NiRu2W in No. 123 by GGA-PBEsol => elastic constant C13 259.6 GPa, elastic constant C33 453.6 GPa, elastic constant C44 216.0 GPa, Poisson's ratio (Voigt–Reuss–Hill average) 0.276, longitudinal sound velocity vl (polycrystalline) 6.202 km s⁻¹, S-wave velocity of the polycrystalline material 3.449 km s⁻¹
Ga2Ba2O5 in No. 74 by GGA-PBEsol (remark: doubtful) => directionally averaged hole effective mass (harmonic mean) 1.919 m0
CoB in No. 194 by GGA-PBEsol => resistivity–mean free path product in the basal plane 18.27 10⁻¹⁶ Ω m², c-axis resistivity–mean free path product 10.15 10⁻¹⁶ Ω m²
Cd3Mg2S5 in No. 160, +1.5% (0001) biaxial strain by rev-vdW-DF2 => theoretical E_gap 1.53 eV
CsCl-type InPd, +1.6% [110] uniaxial strain, lateral dimensions fixed by HSE06 hybrid DFT (remark: without LO-TO splitting) => maximum zone-center phonon frequency (no LO-TO splitting) 139 cm-1
CsIF6 in No. 148 by evGW0@r2SCAN => theoretical E_gap 7.39 eV
Ti4CSb2P in P-3m1 by GGA-PBEsol => lowest optical-branch frequency at the BZ center (negative for an imaginary mode) 88.58 cm-1, phonon contribution to the basal-plane electrical resistivity at 300 K 57.33 μΩ·cm, phonon-limited resistivity along the c axis at 300 K 46.06 μΩ·cm, λe-ph 0.554, 300 K electron mean free path 3.409 nm
rocksalt InAs in No. 225, -4.5% [110] uniaxial strain, lateral dimensions fixed by OFR2 => D(E) averaged from about 0.2 eV below to about 0.2 eV above EF 0.521 states/eV per atom, Fermi-surface average of vF 8.026 10⁵ m/s, axial stress under uniaxial loading (tensile positive) -6.529 GPa
CuAgTe4O10 in P-1 by rVV10 => incompressibility 45 GPa
GaSc3N4 in No. 65 by r2SCAN meta-GGA => longest Ga–neighbour distance in the first coordination sphere 2.278 Å
TiTe2 in No. 186 by HSE06+D3(BJ) (remark: without LO-TO splitting) => maximum zone-center phonon frequency (no LO-TO splitting) 317 cm-1
cristobalite-like GeSe2 in No. 122 by HSE06 hybrid DFT => theoretical E_gap 2.26 eV [lab value: GeSe2 (amorphous): optical gap = 2.18 eV (298 K, Tauc gap)]
Zn2BrCl3 in No. 42 by rVV10 (remark: doubtful) => directionally averaged hole effective mass (harmonic mean) 2.357 m0
Ga3BP3Sb in No. 38 by PET-OMat-S (machine-learned potential) => volume 20.3 Å3/atom
SnGe2Br6 in No. 12 by rVV10 => formation energy -0.93 eV atom⁻¹
ZnMg3O4 in No. 221, +2% (001) biaxial strain by PET-MAD-S 1.6 (machine-learned potential) => direction-averaged lattice contribution to the thermal conductivity at 300 K 13.27 W m⁻¹ K⁻¹, 300 K lattice thermal conductivity (LTC) transverse to the c axis 12.29 W m⁻¹ K⁻¹, lattice thermal conductivity parallel to c (300 K) 15.22 W m⁻¹ K⁻¹, average lattice thermal conductivity of the isotopically pure crystal at 300 K 13.60 W m⁻¹ K⁻¹